## thermal ALD of NiSi on Ni/Si-terminated NiSi(111) from Ni(iPr-amd)2, then SiH4, doses: 10 Pa for 2 s then 100 Pa for 10 s, with 5 s purges, iPr-amd: N,N'-diisopropylacetamidinate
a mean-field microkinetic model on rev-vdW-DF2 (worse than guessing on published processes) results
remark: this model missed its lab check; growth from the precursor alone may be false; the precursor already loosens a ligand as it lands; the model has no sink for the precursor's carbon, so any that stays limits growth; no growth of NiSi, with solid C favoured; that may be false, as this functional puts deposition too far uphill
net growth per cycle (GPC) of Ni at 200 °C: 0.00 atoms/nm²
net growth per cycle (GPC) of Si at 200 °C: 0.00 atoms/nm²

## AB-type thermal ALD of Ni$_{2}$Si (A = NiCl$_{2}$, B = SiH$_{2}$Cl$_{2}$) on the Ni-terminated δ-Ni$_{2}$Si(100) surface in the b < a < c cell setting, doses: 10 Pa for 2 s then 100 Pa for 10 s, with 5 s purges
a mean-field microkinetic model on RPBE//rev-vdW-DF2 (worse than guessing on published processes) results
remark: this model missed its lab check; growth from the precursor alone may be false; some by-products' volatility is assumed; saturation is unsure, as dense layers rebuild the surface; self-limited growth, off the film's composition; the amount may depend on the film's assumed reach
net growth per cycle (GPC) of Ni at 100 °C: 11 atoms/nm²
net growth per cycle (GPC) of Si at 100 °C: 11 atoms/nm²
net growth per cycle (GPC) of Ni at 200 °C: 19 atoms/nm²
net growth per cycle (GPC) of Si at 200 °C: 20 atoms/nm²
net growth per cycle (GPC) of Ni at 300 °C: 25 atoms/nm²
net growth per cycle (GPC) of Si at 300 °C: 38 atoms/nm²

## thermal ALD of NiSi2 on Si-terminated NiSi2(111) from Ni(PF3)4, then Si3H8, doses: 10 Pa for 2 s then 100 Pa for 10 s, with 5 s purges
a mean-field microkinetic model on RPBE//rev-vdW-DF2 (worse than guessing on published processes) results
remark: this model missed its lab check; no growth of NiSi2; that may be false, as this functional puts deposition too far uphill
net growth per cycle (GPC) of Ni at 100 °C: 0.00 atoms/nm²
net growth per cycle (GPC) of Si at 100 °C: 0.00 atoms/nm²
net growth per cycle (GPC) of Ni at 200 °C: 0.00 atoms/nm²
net growth per cycle (GPC) of Si at 200 °C: 0.00 atoms/nm²
net growth per cycle (GPC) of Ni at 300 °C: 0.00 atoms/nm²
net growth per cycle (GPC) of Si at 300 °C: 0.00 atoms/nm²